Calculated properties

ωB97M-V/SMD//B3LYP-D4 with 12 explicit outer waters and a learned potential's vibrations run on aqueous conversion of [MoO(NH2OH)(OH)3(H2O)] (octahedral, doublet, ligand bound by 1 O on N, protonated at amine N) to [MoO(NH2OH)(OH)3] (square pyramidal, doublet, ligand bound by 1 O on N, protonated at amine N), balanced by liquid water; ligand, in any protonation state: hydroxylamine (remark: not checked against measurements; unsure by about 10 kJ/mol) finished: standard Gibbs energy change at 25 °C = 5.0 kJ/mol
ωB97M-V/SMD//B3LYP-D4 with no outer waters run on aqueous conversion of [WO(C6H6O7)(OH)(H2O)] (distorted octahedral, doublet, ligand bound by 1 alcohol OH and 2 carboxyl O, protonated at carboxyl O and coordinated alcohol O) to [WO(C6H7O7)(OH)2] (octahedral, doublet, ligand bound by 1 alcohol OH and 2 carboxyl O, protonated at carboxyl O ×2 and coordinated alcohol O), balanced by liquid water; ligand, in any protonation state: citrate (remark: not checked against measurements) finished: standard Gibbs energy change at 25 °C = 16.2 kJ/mol
ωB97M-V/SMD//B3LYP-D4 with no outer waters run on aqueous conversion of [Bi(C4H5O6)(H2O)7]²⁺ (square antiprismatic, singlet, ligand bound by 1 carboxyl O, protonated at alcohol O ×2 and carboxyl O) to [Bi(C4H5O6)(H2O)6]²⁺ (pentagonal bipyramidal, singlet, ligand bound by 1 carboxyl O, protonated at alcohol O ×2 and carboxyl O), balanced by liquid water; ligand, in any protonation state: L-tartrate (remark: not checked against measurements) finished: standard Gibbs energy change at 25 °C = 18.8 kJ/mol
ωB97M-V/SMD//B3LYP-D4 with 12 explicit outer waters and a learned potential's vibrations run on aqueous conversion of [GaF3(OH)(H2O)2]⁻ (octahedral, singlet) to [GaF3(OH)]⁻ (tetrahedral, singlet), balanced by liquid water (remark: not checked against measurements; unsure by about 10 kJ/mol) finished: standard Gibbs energy change at 25 °C = 30.0 kJ/mol
LC-ωPBE-D3(BJ)/SMD//B3LYP-D4 with no outer waters run on aqueous conversion of [Hf(C4H5NO4)(OH)2(H2O)3] (dodecahedral, singlet, ligand bound by 1 amine N and 2 carboxyl O) to [Hf(C4H5NO4)(OH)2(H2O)] (octahedral, singlet, ligand bound by 1 amine N and 2 carboxyl O), balanced by liquid water; ligand, in any protonation state: iminodiacetate (remark: not checked against measurements) finished: standard Gibbs energy change at 25 °C = -24.4 kJ/mol
ωB97M-V/SMD//B3LYP-D4 with no outer waters run on aqueous conversion of [Bi(C4H3O6)(H2O)3] (roughly octahedral, singlet, ligand bound by 1 alcohol O and 2 carboxyl O, protonated at alcohol O) to [Bi(C4H3O6)(H2O)4] (capped trigonal prismatic, singlet, ligand bound by 1 alcohol O and 2 carboxyl O, protonated at alcohol O), balanced by liquid water; ligand, in any protonation state: L-tartrate (remark: not checked against measurements) finished: standard Gibbs energy change at 25 °C = 5.8 kJ/mol
ωB97M-V/SMD//B3LYP-D4 with no outer waters run on the aqueous conversion of [Hf(C2H3O2)2(OH)3(H2O)]⁻ (pentagonal bipyramidal, singlet, ligand bound by 3 carboxyl O) to [Hf(C2H3O2)2(OH)3(H2O)]⁻ (octahedral, singlet, ligand bound by 2 carboxyl O), ligand, in any protonation state: acetate (remark: not checked against measurements) finished: standard Gibbs energy change at 25 °C = -5.5 kJ/mol
LC-ωPBE-D3(BJ)/SMD//B3LYP-D4 with no outer waters run on aqueous conversion of [Sc(NO3)(OH)(H2O)4]⁺ (distorted pentagonal bipyramidal, singlet, ligand bound by 2 O) to [Sc(NO3)(OH)(H2O)3]⁺ (octahedral, singlet, ligand bound by 2 O), balanced by liquid water; ligand, in any protonation state: nitrate (remark: not checked against measurements) finished: standard Gibbs energy change at 25 °C = 14.4 kJ/mol
ωB97M-V/SMD//B3LYP-D4 with 12 explicit outer waters and a learned potential's vibrations run on aqueous conversion of [Hg(C2O4)2(H2O)3]²⁻ (octahedral, singlet, ligand bound by 3 carboxyl O) to [Hg(C2O4)2(H2O)3]²⁻ (capped octahedral, singlet, ligand bound by 4 carboxyl O), ligand, in any protonation state: oxalate (remark: not checked against measurements; unsure by about 10 kJ/mol) finished: standard Gibbs energy change at 25 °C = 23.0 kJ/mol
PBE0-D3(BJ)/SMD//B3LYP-D4 with no outer waters run on aqueous conversion of [Pb(C3H3O4)(H2O)3]⁺ (roughly square pyramidal, singlet, ligand bound by 2 carboxyl O, protonated at carboxyl O) to [Pb(C3H3O4)(H2O)5]⁺ (capped trigonal prismatic, singlet, ligand bound by 2 carboxyl O, protonated at carboxyl O), balanced by liquid water; ligand, in any protonation state: malonate (remark: not checked against measurements) finished: standard Gibbs energy change at 25 °C = 9.1 kJ/mol
ωB97M-V/SMD//B3LYP-D4 with no outer waters run on the aqueous conversion of [Sc(C2H4NO2)2(H2O)3]⁺ (capped octahedral, singlet, ligand bound by 2 amine N and 2 carboxyl O) to [Sc(C2H4NO2)2(H2O)4]⁺ (dodecahedral, singlet, ligand bound by 2 amine N and 2 carboxyl O), balanced by liquid water; ligand, in any protonation state: glycinate (remark: not checked against measurements) finished: standard Gibbs energy change at 25 °C = 7.3 kJ/mol
ωB97M-V/SMD//B3LYP-D4 with no outer waters run on aqueous conversion of [Ga(C6H12NO4)(H2O)2]²⁺ (octahedral, singlet, ligand bound by 2 alcohol OH, 1 amine N and 1 carboxyl O, protonated at coordinated alcohol O ×2) to [Ga(C6H12NO4)(H2O)3]²⁺ (octahedral, singlet, ligand bound by 1 alcohol OH, 1 amine N and 1 carboxyl O, protonated at alcohol O and coordinated alcohol O), balanced by liquid water; ligand, in any protonation state: bicinate (remark: not checked against measurements) finished: standard Gibbs energy change at 25 °C = 9.8 kJ/mol
r2SCAN-D4/SMD//B3LYP-D4 with no outer waters run on the aqueous conversion of [Zn(C6H18N4)(H2O)2]²⁺ (distorted octahedral, singlet, ligand bound by 4 amine N) to [Zn(C6H18N4)]²⁺ (tetrahedral, singlet, ligand bound by 4 amine N), balanced by liquid water; ligand, in any protonation state: triethylenetetramine (remark: not checked against measurements) finished: standard Gibbs energy change at 25 °C = 3.8 kJ/mol
LC-ωPBE-D3(BJ)/SMD//B3LYP-D4 with no outer waters run on aqueous conversion of [Ce(C2F3O2)(H2O)8]²⁺ (tricapped trigonal prismatic, doublet, ligand bound by 1 carboxyl O) to [Ce(C2F3O2)(H2O)6]²⁺ (square antiprismatic, doublet, ligand bound by 2 carboxyl O), balanced by liquid water; ligand, in any protonation state: trifluoroacetate (remark: not checked against measurements) finished: standard Gibbs energy change at 25 °C = -4.7 kJ/mol
LC-ωPBE-D3(BJ)/SMD//B3LYP-D4 with no outer waters run on aqueous conversion of [Co(C2H8N2)3]²⁺ (octahedral, quartet, ligand bound by 6 amine N) to [Co(C2H8N2)3(H2O)]²⁺ (octahedral, quartet, ligand bound by 5 amine N), balanced by liquid water; ligand, in any protonation state: ethylenediamine (remark: not checked against measurements) finished: standard Gibbs energy change at 25 °C = 37.6 kJ/mol
PBE0-D3(BJ)/SMD//B3LYP-D4 with no outer waters run on the aqueous conversion of [Fe(C2H4NO2)2(H2O)2] (octahedral, quintet, ligand bound by 2 amine N and 2 carboxyl O) to [Fe(C2H4NO2)2(H2O)] (trigonal bipyramidal, quintet, ligand bound by 2 amine N and 2 carboxyl O), balanced by liquid water; ligand, in any protonation state: glycinate (remark: not checked against measurements) finished: standard Gibbs energy change at 25 °C = -1.8 kJ/mol